According to DFT-PBEsol, the band of the O-H stretch of OH bonded to Ga (2 modes per cell) at the reacting site before the step O-H* + O-AlCl2* → (O)2AlCl* + HCl (earlier: AlCl3 monomer binds at O-H and loses Cl as HCl) on amorphous InGaZnO4 slab bearing 6.9 OH per square nanometer of surface (A_cell = 1.2 nm²) (remark: not checked against measurements; one small patch, and a learned potential made the glass; other bonds also changed, which the equation doesn't show; rough, from few k-points) has an infrared intensity per cell, sum of the two in-plane polarizations of 95 km/mol.
At the r2SCAN+rVV10 level, the band of the bend of GeH bonded to Ge and two Si (2 modes per cell) at the reacting site after the step GeH4(g) → GeH3* + H* (at the two atoms of one dimer (bare Ge and bare Ge)) on (001) face of silicon (2×1 structure, rest of the surface covered with H) (A_cell = 2.4 nm²) (remark: not checked against measurements; the product may have lower forms) shows a surface-normal component of the infrared intensity per cell of 0.5 km/mol.
At the DFT-PBEsol level, the band of the O-H stretch of OH bonded to In (2 modes per cell) at the reacting site before the step In-O-H* + HfCl4 → In-O-HfCl3* + HCl (earlier: InMe3 binds at O-H and loses Me as CH4, then H2O replaces the grafted group's Me with OH, releasing CH4 (twice)) on hydroxylated (101) face of α-cristobalite SiO2 with 4.9 OH nm⁻² present as single silanols (A_cell = 1.6 nm²) (remark: not checked against measurements; rough, from few k-points) shows an infrared intensity per cell, sum of the two in-plane polarizations of 110 km/mol.
At the DFT-PBEsol level, the band of the umbrella of CH3 bonded to O (mixed with the antisymmetric deformation of CH3 bonded to O; 2 modes per cell) at the reacting site after the step O-H* + SiPh(OMe)3 → O-SiPh(OMe)2* + MeOH on hydroxyl-terminated α-Al2O3(0001) (15.3 μ-OH/nm²) (A_cell = 1.4 nm²) (remark: not checked against measurements; the product may have lower forms) shows a surface-normal component of the infrared intensity per cell of 2.4 km/mol.
At the DFT-PBEsol level, the band of the rock of CH3 bonded to Si (mixed with the antisymmetric Si-C stretch of CH3 bonded to Si; motion of the slab's own bonds; the 3rd highest in wavenumber of 3 such; 2 modes per cell) at the reacting site after the step N-H* + SiMe3(NMe2) → N-SiMe3* + HNMe2 on (10-10) face of beta-Si3N4 carrying 4.5 NH2 sites and 4.5 NH sites per nm² (A_cell = 1.3 nm²) (remark: not checked against measurements; the product may have lower forms; less sure, as it couples to atoms that were held; rough, from few k-points) shows an infrared intensity per cell, sum of the two in-plane polarizations of 130 km/mol.
According to DFT-PBEsol, the band of the Hf-O stretch of OH bonded to Hf and Zr (one mode per cell) at the reacting site after the step O-H* + ZrCl4 → O-ZrCl3* + HCl on hydroxylated monoclinic HfO2(-111), with 2.3 terminal OH and 2.3 bridging OH per nm² (1.3 nm² cell) (remark: not checked against measurements; the product may have lower forms; less sure, as it couples to atoms that were held) has a surface-normal component of the infrared intensity per cell of 3.9 km/mol.
According to DFT-PBEsol, the band of the rock of GeH3 bonded to Si (mixed with the motion of the slab's own bonds; 4 modes per cell) at the reacting site after the step Ge2H6(g) → GeH3* + GeH3* (at the two atoms of one dimer (bare Si and bare Si)) on otherwise hydrogen-passivated Si0.5Ge0.5(001)-2×1 surface (A_cell = 2.5 nm²) (remark: not checked against measurements; the product may have lower forms; rough, from few k-points) has an infrared intensity per cell, sum of the two in-plane polarizations of 36 km/mol.
At the DFT-PBEsol level, the band of the antisymmetric deformation of CH3 bonded to Ru and Si (the lower in wavenumber of 2 such; 2 modes per cell) at the reacting site before the step Cl* + SiMe3* → SiMe3Cl (earlier: SiMe3Cl dissociates at its bond to Cl) on clean Ru(0001) (A_cell = 1.0 nm²) (remark: not checked against measurements) shows a surface-normal component of the infrared intensity per cell of 0.2 km/mol.
At the r2SCAN+rVV10 level, the band of the C-H stretch of CH2 bonded to three Mo (the higher in wavenumber of 2 such; one mode per cell) at the reacting site after the step Me* → CH2* + H* (earlier: Me is adsorbed alone) on bare Mo(110) (1.1 nm² cell) (remark: not checked against measurements; the product may have lower forms) shows a surface-normal component of the infrared intensity per cell of 1.8 km/mol.